Simulation summary

Q: What does r2SCAN+rVV10 give for AsTe2Tl in R-3m, No. 166?
A: The magnetic moment is 0.0 μB/atom.

Task: estimate the HSE06+D3 result for Br2CuLi in R-3m, No. 166.
Answer: magnetic moment 0.0 μB/atom

Task: estimate the DFT (PBE) result for Cr2Na2O7 in P-31m, No. 162.
Answer: magnetic moment 0.0 μB/atom

Q: What does r2SCAN meta-GGA give for Na2ThSnS4 in P2/m?
A: The magnetic moment is 0.0 μB/atom.

Q: What does r2SCAN meta-GGA give for Pb2ScSbO6 in Fm-3m?
A: The magnetic moment is 0.0 μB/atom.

Task: estimate the DFT (PBE) result for CoCrO3 in R-3, No. 148.
Answer: magnetic moment 0.0 μB/atom

Task: estimate the r2SCAN meta-GGA result for AgCs2F6Sc in Fm-3m, No. 225.
Answer: magnetic moment 0.0 μB/atom

Q: What does r2SCAN+rVV10 give for BiPtS in C2/c, No. 15?
A: The magnetic moment is 0.0 μB/atom.

Q: What does r2SCAN meta-GGA give for NiPtTa in Pmma, No. 51?
A: The magnetic moment is 0.0 μB/atom.

Q: What does r2SCAN+rVV10 give for BiF5 in I4/m, No. 87?
A: The magnetic moment is 0.0 μB/atom.

Q: What does DFT (PBEsol) give for Ba3Cd6Hg2Zn4 in I4/mmm, No. 139?
A: The magnetic moment is 0.0 μB/atom.

Q: What does r2SCAN meta-GGA give for CaMgN2Zn in P2/m, No. 10?
A: The magnetic moment is 0.0 μB/atom.

Q: What does r2SCAN meta-GGA give for Au5Pt2Rb3 in Cmmm, No. 65?
A: The magnetic moment is 0.0 μB/atom.

Q: What does r2SCAN meta-GGA give for Ge2Li4PdZn in P-4m2, No. 115?
A: The magnetic moment is 0.0 μB/atom.

Task: estimate the r2SCAN+U result for LiNa2Ni3O8 in Pm, No. 6 (remark: the magnetic order is undecided).
Answer: magnetic moment 0.1 μB/atom

Q: What does r2SCAN+rVV10 give for BiFSe2Sr in P4/nmm, No. 129?
A: The magnetic moment is 0.0 μB/atom.

Q: What does r2SCAN meta-GGA give for Ba2NiGe3 in P6/mmm?
A: The magnetic moment is 0.0 μB/atom.

Task: estimate the r2SCAN meta-GGA result for Cu9O10 in P2/m, No. 10 (remark: the magnetic order is undecided).
Answer: magnetic moment 0.2 μB/atom

Task: estimate the r2SCAN meta-GGA result for Hf3Ir3Nb2 in P6_3/mcm, No. 193.
Answer: magnetic moment 0.0 μB/atom

Task: estimate the DFT (PBEsol) result for NaCo3O6 in Cm (remark: the magnetic order is undecided).
Answer: magnetic moment 0.0 μB/atom

Task: estimate the r2SCAN+U result for Cs2F6MnMo in P2/c, No. 13.
Answer: magnetic moment 0.0 μB/atom

Q: What does r2SCAN meta-GGA give for CaFeOSe in Cmc2_1, No. 36?
A: The magnetic moment is 0.0 μB/atom.

Q: What does DFT (PBE) give for BiEu3N in Pm-3m, No. 221?
A: The magnetic moment is 4.2 μB/atom.

Task: estimate the DFT (PBE) result for LaRhSb in Pnma, No. 62.
Answer: magnetic moment 0.0 μB/atom